Computed values

| Crystal | Symmetry | Case | Theory | Remark | Result |
|---|---|---|---|---|---|
| Ta2ZnS4 | P-3m1 | sheet, 2 layers | DFT-LDA | doubtful | density of states within about 0.2 eV of the Fermi level 0.124 states/eV per atom |
| Si2TeS3 | C2 | neutral S vacancy (site 1 of 2), 36-atom cell | DFT (PBE) | - | mean outward shift of the defect site's first shell of neighbours -0.374 Å; largest shift of a host atom 0.593 Å |
| Ni3Al4 | C2/m | (001)-oriented surface, 9.1 Å thick film | DFT (PBEsol) | - | surface energy 1.62 J/m2 |
| RuCoNiSi6 | Imm2 | (100)-oriented surface, 5.7 Å thick film | DFT-LDA | doubtful: it includes the strain energy of another functional's geometry | surface energy 1.90 J/m2 |